Simulation summary

DFT (r2SCAN) predicts that Pd2Ag2Al (I4/mmm, tetragonal) has an E_f of -0.50 eV atom⁻¹.
DFT (r2SCAN) predicts that hexagonal BaTiO3 (P63/mmc) has an E_f of -3.40 eV atom⁻¹. Measurements on BaTiO3 (P4mm) find a formation enthalpy of -1659.8 kJ/mol (298 K).
PBE0 gives Zr3GeO8 (I-42m) an E_f of -3.14 eV atom⁻¹.
DFT (r2SCAN) gives SrZnOTe (Cmcm) an E_f of -1.71 eV atom⁻¹.
DFT (r2SCAN) gives weberite-type Y3TaO7 (C2221, orthorhombic) an E_f of -3.71 eV atom⁻¹.
DFT (r2SCAN) gives Ni5SnSe2 (I4/mmm, tetragonal) an E_f of -0.28 eV atom⁻¹.
DFT (r2SCAN) gives NbCrSi (P-62m, hexagonal) an E_f of -0.46 eV atom⁻¹.
DFT (PBEsol) predicts that MgNi3Si2 (P63/mmc, hexagonal) has an E_f of -0.55 eV atom⁻¹.
DFT (r2SCAN) predicts that MgSiO3 (P-1) has an E_f of -3.03 eV atom⁻¹. When MgSiO3 (enstatite, Pbca) is measured, the formation enthalpy is -1547.8 kJ/mol, or -3.2084 eV/atom (298 K).
DFT (r2SCAN) predicts that K2TeS3 (P21/c, monoclinic) has an E_f of -0.89 eV atom⁻¹.
DFT (r2SCAN) predicts that Ag2InGaS4 (I-42m, tetragonal) has an E_f of -0.59 eV atom⁻¹.
HSE06+D3 gives BaPH (R3m, rhombohedral) an E_f of -0.90 eV atom⁻¹.
r2SCAN+rVV10 predicts that Ga3Te (R-3m, rhombohedral) has an E_f of -0.01 eV atom⁻¹.
DFT (r2SCAN) predicts that NaAuBi (F-43m, cubic) has an E_f of -0.31 eV atom⁻¹.
r2SCAN+rVV10 gives Ca2Sb2S5 (P21/c, monoclinic) an E_f of -1.28 eV atom⁻¹.
DFT (r2SCAN) predicts that NaCl-type ThN has an E_f of -1.73 eV atom⁻¹. In experiments on it, the formation enthalpy is -93.5 kcal/mol (single crystal, 298 K).